{"compound": "SrSe2", "space_group": "P63/mmc, hexagonal", "method": "DFT-HSE06", "min[E_CB2(k) − E_CB1(k)] for k near the CBM (HSE06, up to 5 eV) [eV]": 1.06, "limited conduction-band DOS effective mass from HSE06 [m_e]": 0.75}
{"compound": "Ge2SeCl2", "space_group": "R3m, rhombohedral", "method": "DFT-HSE06", "min[E_CB2(k) − E_CB1(k)] for k near the CBM (HSE06, up to 5 eV) [eV]": 0.73, "limited conduction-band DOS effective mass from HSE06 [m_e]": 0.44}
{"compound": "HfSe2S", "space_group": "P21/m, monoclinic", "system": "carriers: electrons", "method": "DFT-HSE06", "min[E_CB2(k) − E_CB1(k)] for k near the CBM (HSE06, up to 5 eV) [eV]": 0.14, "limited conduction-band DOS effective mass from HSE06 [m_e]": 0.83}
{"compound": "Cd5SeS4", "space_group": "R3m, rhombohedral", "method": "DFT-HSE06", "min[E_CB2(k) − E_CB1(k)] for k near the CBM (HSE06, up to 5 eV) [eV]": 1.05, "limited conduction-band DOS effective mass from HSE06 [m_e]": 0.16}
{"compound": "TlSbSe2", "space_group": "C2/c, monoclinic", "system": "carriers: both", "method": "DFT-HSE06", "min[E_CB2(k) − E_CB1(k)] for k near the CBM (HSE06, up to 5 eV) [eV]": 0.38, "hole mass mh along the lowest-mass direction with the HSE06 hybrid functional [m_e]": 0.18, "maximum effective mass of holes over all directions with the HSE06 hybrid functional [m_e]": 7.79, "assured HSE06 hole DOS effective mass [m_e]": 1.47, "Nv*K* for holes (HSE06)": 6.4, "assured valence-band Fermi surface complexity factor Nv*K* from HSE06": 6.4}
{"compound": "ZnSnN2", "space_group": "P-4m2", "method": "DFT-HSE06", "min[E_CB2(k) − E_CB1(k)] for k near the CBM (HSE06, up to 5 eV) [eV]": 2.52}
{"compound": "HgZnBe2Te4", "space_group": "Pmm2", "system": "carriers: both", "method": "DFT-HSE06", "min[E_CB2(k) − E_CB1(k)] for k near the CBM (HSE06, up to 5 eV) [eV]": 0.37, "hole mass mh along the lowest-mass direction with the HSE06 hybrid functional [m_e]": 0.27, "maximum effective mass of holes over all directions with the HSE06 hybrid functional [m_e]": 0.49, "assured HSE06 hole DOS effective mass [m_e]": 0.31, "Nv*K* for holes (HSE06)": 0.8, "assured valence-band Fermi surface complexity factor Nv*K* from HSE06": 0.8}
{"compound": "BeAlSnP3", "space_group": "Imm2, orthorhombic", "method": "DFT-HSE06", "min[E_CB2(k) − E_CB1(k)] for k near the CBM (HSE06, up to 5 eV) [eV]": 0.26}